Calculated properties

According to DFT-HSE06, CrF4 [#109] has a computed band gap E_g of 3.27 eV.